| crystal | symmetry | system | theory | remark | result |
|---|---|---|---|---|---|
| gaseous AuI⁺ | - | doublet, cation of: gold monoiodide | ωB97X-D3(BJ) | - | zero-point energy 0.012 eV; harmonic vibrational wavenumber 194 cm^-1 |
| monoclinic P21/c Hf0.5Zr0.5O2 co-doped with Ca (6.25%) and Nb (12.5%) on the cation sublattice | - | stress-free, one quasi-random Hf13Zr13Nb4Ca2O64 cell | GGA-PBEsol | not checked against measurements | min(apc, bpc, cpc) 5.110 Å; middle pseudocubic lattice parameter 5.193 Å; max(apc, bpc, cpc) 5.274 Å |
| Σ13 (431)[-111] symmetric tilt grain boundary in rock-salt MgO | - | - | HSE | not checked against measurements | W_sep (work of separation) 1.61 J/m2 |
| gaseous RuOF3⁻ | - | singlet, anion of: trifluorooxoruthenium | ωB97X-D3(BJ) | a ground state's spin is unsure | zero-point energy 0.226 eV; min. harmonic vib. freq. 104 cm^-1; highest harmonic frequency 1006 cm^-1 |
| non-crystalline In–Ga–Zn oxide with [In]:[Ga]:[Zn] = 3:1:1 | - | O atom (bonded to 4 Zn; 3.09 Å from the defect) at an O vacancy holding two H (charge +2; as one H on metal and a hydroxyl; the missing O was bonded to 1 In and 3 Zn; nearest metals In at 2.0 Å, Zn at 2.1 Å, Zn at 2.3 Å, Zn at 2.8 Å and Zn at 3.1 Å) | HSE06 on r2SCAN geometries | such values missed their lab check; a learned potential made the glass; the sign means little, as η is near 1 | ¹⁷O QCC (C_Q) -0.74 MHz |
| Co at the (11-21)[1-100] symmetric tilt boundary in hexagonal close-packed Ru | - | substituting for Ru, 1.19 solute atoms per nm² | LDA + Landauer transport | the same calculation in r2SCAN missed its lab check on pure metals' clean boundaries; what a magnetic solute adds depends strongly on the functional; the functionals differ on the solute's moment; may not be converged; its magnetic state is unsure | ΔγGB (specific resistance change from the clean GB) 0.023 fΩ m²; Sharvin-corrected specific resistance 0.418 fΩ m²; R̄ 39.6 %; area-normalized Landauer conductance 0.9465 ×10¹⁵ S/m² |
| the reaction CH3C(O)CH2O* + O* → CH2C(O)CH2O* + OH* on Cu(111) | - | - | RPBE//rev-vdW-DF2 | - | Ea relative to separately adsorbed reactants 0.58 eV |
| the gas-phase reaction SiH3(tBu) → SiH2 + isobutane | - | - | ωB97M(2)//PBE0-D3(BJ) | the same calculation in ωB97M-V missed its lab check | single-step enthalpy barrier at 298 K 291.4 kJ/mol |
| atomic S adsorbed on α-quartz SiO2(0001) with 9.7 geminal silanols per nm² | - | coverage 0.70 per nm² | RPBE-D3//r2SCAN+rVV10 | the same calculation in r2SCAN+rVV10 missed its lab check; at best metastable, as a reacted form is lower in r2SCAN+rVV10 | E_ads (negative for stable adsorption) -0.36 eV |
| one F atom replacing one O atom in a-InGaZnO4 at a reduced density of 5.53 g/cm³ | - | at an O site originally bonded to Ga at 1.86 Å, Zn at 1.94 Å, In at 2.32 Å, In at 2.40 Å | HSE06 (relaxed in HSE06) | a learned potential made the glass; not checked against measurements; one site in one model | ΔE_rxn of O vacancy filling (½F2 reference, charge 0 → +1, EF = EC, negative when favored) -4.28 eV; ΔE_rxn of O vacancy filling (½F2 reference, charge +2 → +1, EF = EC, negative when favored) -4.54 eV |
| wurtzite aluminium nitride | - | N_Al defect, net spin 2 μB at charge -2 and 1 μB at charge -3, in a metastable form at charge -3 | HSE | such values missed their lab check | reorganization energy in charge state -2, from the optimized geometry of charge state -3 1.25 eV; Huang–Rhys factor in charge state -2, starting from the geometry of charge state -3 33; effective phonon frequency ħΩ for charge state -2 in the -2/-3 configuration coordinate diagram 33 meV; reorganization energy in charge state -3, from the optimized geometry of charge state -2 1.60 eV; Huang–Rhys factor in charge state -3, starting from the geometry of charge state -2 22; effective phonon frequency ħΩ for charge state -3 in the -2/-3 configuration coordinate diagram 69 meV |
| Al(CH3) on Pt(111) | - | 1.29 nm² cell | optB88-vdW//rev-vdW-DF2 | not checked against measurements | average formation energy per adsorbed species at 9.3 per square nanometre, referred to solid aluminum and the gases CH4 and H2 -1.58 eV; average formation energy per adsorbed species at 10.1 per square nanometre, referred to solid aluminum and the gases CH4 and H2 -1.41 eV |
| Hf0.5Zr0.5O2 in the monoclinic P21/c structure, Ge content 3.12% of cation sites, uncompensated oxygen-vacancy content 1.56% of oxygen sites | - | stress-free, one quasi-random Zr16Hf15GeO63 cell | r2SCAN+rVV10 | - | mean atomic charge of Ge from Bader analysis 1.37 e; mean atomic charge of Hf from Bader analysis 2.72 e; mean atomic charge of Zr from Bader analysis 2.68 e; mean atomic charge of O from Bader analysis -1.35 e |
| ferroelectric lithium metatantalate | - | Y_Ta defect, with the pure elements as reservoirs | HSE | a hybrid suits this metal reservoir poorly; not checked against measurements | formation energy with the Fermi level at midgap 1.54 eV; stable charge state q at midgap EF -2 e; charge-state +4 formation energy (EF at the VB maximum) 0.36 eV; charge-state +3 formation energy (EF at the VB maximum) 0.82 eV; charge-state +2 formation energy (EF at the VB maximum) 1.71 eV; charge-state -2 formation energy (EF at the VB maximum) 7.02 eV |
| the aqueous cleavage of the Ge-N bond of Ge(OH)3-NHGeH3 (a cluster model of germanium oxynitride) by HF2⁻ | - | 3 further explicit waters, etchant at 1 mol/L, associative path | ωB97M-V/SMD//B3LYP-D4 | this method missed its lab check | product complex (PC) electronic energy relative to infinitely separated reactants -107.3 kJ/mol |
| BN | F-43m | C on N's site, charge +1 | r²SCAN | - | QTAIM charge of a single B atom 1.5 Å away from the defect centre 2.11 e; avg. Bader charge (2 B sites, 1.6 Å from defect center) 2.11 e; QTAIM charge of a single B atom 1.8 Å away from the defect centre 2.06 e; avg. Bader charge (3 N sites, 2.5 Å from defect center) -2.10 e; avg. Bader charge (8 N sites, 2.6 Å from defect center) -2.18 e; QTAIM charge of a single N atom 2.7 Å away from the defect centre -2.15 e |